DFT results

Calculations on KYbO₂ (P6₃/mmc, #194) with DFT (r2SCAN) yield a C11 of 210 GPa, a C12 of 57.0 GPa, a C13 of 35.7 GPa, a C33 of 161 GPa and a C44 of 34.2 GPa.
Calculations on α′-gallium(III) sulfide (Cc, #9) with DFT (r2SCAN) yield an electron effective mass along a direction 20° from the reciprocal axis c* of 0.23 m_0, an electron mass 20° off the a-axis of 0.31 m_0 and an electron effective mass m_e* along the b direction of 0.37 m_0.
Calculations on BaPt₂InSn (P2₁/m, #11) with DFT (r2SCAN) yield a hyperbolic bandwidth of 0.00 eV and a mean interband ε″ (800–2500 nm) of 37.
Calculations on Zr3Ni2AuZn3 (P-62m) with DFT (r2SCAN) yield a color coordinate L* of 82, an a* of -1, a CIELAB b* of 4 and a C* of 4.
Calculations on Tl₃ScF₆ (Fm3̄m, #225) with DFT (r2SCAN) yield an n-type DOS effective mass of 2.0 m_0, a conduction-band effective DOS at 300 K of 7e+19 cm⁻³, an energy distance from the lowest conduction band to the next of 0.74 eV, a hole effective mass of 1.5 m_0, a hole DOS mass m_dh of 3.7 m_0 and a N_V (300 K) of 1.8e+20 cm⁻³.
Calculations on Sc₃Rh₅B₂ (P4/mbm, #127) with DFT (r2SCAN) yield a hyperbolic bandwidth of 0.00 eV and a mean interband ε″ (800–2500 nm) of 32.
With DFT (r2SCAN), we obtain for TlAg₆F₁₂ (R3̄, #148) a formation energy of -1.42 eV atom⁻¹.
With DFT (r2SCAN), we obtain for Na₃PaZr₂Se₆ (P1̄, #2) a minimum Zr–Se interatomic distance of 2.72 angstrom, a minimum Pa–Se interatomic distance of 2.86 angstrom and a minimum Na–Se interatomic distance of 2.92 angstrom.
With r2SCAN+rVV10, we obtain for BaCaBiI (R3̄m, #166) a valence-band separation E_v1 − E_v2 of 0.00 eV.
With DFT (r2SCAN), we obtain for Sc3Rh2PtGa3 (P-62m) a DOS at the Fermi level (SOC included) of 0.64 per eV per atom.
With DFT (r2SCAN), we obtain for BaRh₆Bi₄ (P6̄m2, #187) an average volume per atom of 20.4 A^3/atom.
Calculations on KTl₂ScCl₆ (R3̄, #148) with r2SCAN+rVV10 yield an average volume per atom of 29.3 A^3/atom.
With DFT (r2SCAN), we obtain for Ti₂CrNi (Fm3̄m, #225) a Ti-3d N(E_F) per eV per Ti atom of 0.40, a Cr-3d N(E_F) per eV per Cr atom of 0.51 and a Ni-3d N(E_F) per eV per Ni atom of 0.45.
With DFT (r2SCAN), we obtain for Cs₂U₃HfO₁₂ (R3̄m, #166) a principal EFG component V_zz at the Cs site of 0.45 ×10²¹ V/m², a (V_xx − V_yy)/V_zz at the Cs site of 0.00, a size of the Cs NMR quadrupolar coupling C_Q of 0.038 MHz, a highest nuclear quadrupole resonance frequency of cesium of 0.008 MHz, a principal EFG component V_zz at the U site of 10.3 ×10²¹ V/m² and a (V_xx − V_yy)/V_zz at the U site of 0.96.
With DFT (r2SCAN), we obtain for Sc₂ZrZn₉ (R3̄m, #166) a bulk modulus B of 101 GPa.
With DFT (r2SCAN), we obtain for Ba₂Ag₃In (Cm, #8) a C46 of 4.9 GPa.
With DFT (r2SCAN), we obtain for Sc₄Pd₂ZnIn (R3̄m, #166) an absorption cross section per unit volume of a small sphere in water from 400 to 700 nm of 21 μm²/μm³ and an absorption cross section per unit volume of a small sphere in water from 700 to 1350 nm of 13 μm²/μm³.
With DFT (r2SCAN), we obtain for YPdCu4 (P-6m2) an Y 4d PDOS per atom integrated over occupied states of 2.1, an occupied Y 4d band center relative to the Fermi level of -2.91 eV, a Pd 4d PDOS per atom integrated over occupied states of 9.4, an occupied Pd 4d band center relative to the Fermi level of -3.58 eV, a Cu 3d PDOS per atom integrated over occupied states of 9.8 and an occupied Cu 3d band center relative to the Fermi level of -3.11 eV.
Calculations on RbTlMo₂O₈ (P3̄m1, #164) with r2SCAN shifted to the HSE06 gap yield a RI at 589 nm (polarization ⊥ c) of 1.87 and a n_c(589 nm) of 1.90.
With DFT (r2SCAN), we obtain for ScHfPd4Si2 (Amm2) (remark: metallic, and in good metals electrons carry most of the heat) a B/G of 2.46, a compressional wave velocity of 5.32 km/s, a transverse sound velocity of 2.73 km/s, an average sound velocity of 3.06 km/s, a Debye temperature of 363 K and a κ_min of 0.95 W/m·K.
Calculations on C₂₄H₂₄MnN₂O₈ (P1̄, #2) with r2SCAN+rVV10 yield a magnetic polarization J of 0.11 T.
Calculations on Ag4ZnAl7 (P-3m1) with DFT (r2SCAN) yield an average volume per atom of 16.2 A^3/atom.
Calculations on Y₄SbTe₂S (P2/m, #10) with r2SCAN+rVV10 yield an Y 4d PDOS per atom integrated over occupied states of 2.2, an occupied Y 4d band center relative to the Fermi level of -3.35 eV, a Sb 5s PDOS per atom integrated over occupied states of 1.4, an occupied Sb 5s band center relative to the Fermi level of -10.11 eV, a Sb 5p PDOS per atom integrated over occupied states of 3.8 and an occupied Sb 5p band center relative to the Fermi level of -3.14 eV.
With r2SCAN+rVV10, we obtain for Ba2Ce3Se8 (C2/m) a formation energy of -1.95 eV atom⁻¹.
With r2SCAN+rVV10, we obtain for Tl2CuICl3 (Immm) a minimum Cu–Cl interatomic distance of 2.37 angstrom, a minimum Cu–I interatomic distance of 2.68 angstrom and a minimum Tl–Cl interatomic distance of 3.07 angstrom.
With DFT (r2SCAN), we obtain for BaMgZn₃ (P4₂/mmc, #131) a mean Ba Bader volume of 28.5 Å^3, a mean Mg Bader volume of 10.1 Å^3 and a mean Zn Bader volume of 26.7 Å^3.
Calculations on Ti2V3W2 (R-3m) with DFT (r2SCAN) yield a Ti-3d N(E_F) per eV per Ti atom of 1.00, a V-3d N(E_F) per eV per V atom of 0.85 and a W-5d N(E_F) per eV per W atom of 0.41.
Calculations on PdGeIrO6 (P-31c) with DFT (r2SCAN) yield a DOS at the Fermi level (SOC included) of 0.36 per eV per atom.
With r2SCAN+U, we obtain for NiPt₂O₆ (P3̄1m, #162) a DOS at the Fermi level (SOC included) of 0.40 per eV per atom.
With r2SCAN+rVV10, we obtain for Sr2CaP2 (Ibam) a P 3p PDOS per atom integrated over occupied states of 4.9 and an occupied P 3p band center relative to the valence band maximum of -1.17 eV.
With DFT (r2SCAN), we obtain for Sr₂Pd₃AuGe₄ (P4̄m2, #115) a formation energy of -0.66 eV atom⁻¹.
With DFT (r2SCAN), we obtain for Mg₂CuZn (Cmcm, #63) a C44 of 20.8 GPa, a C55 of 39.0 GPa and a C66 of 43.4 GPa.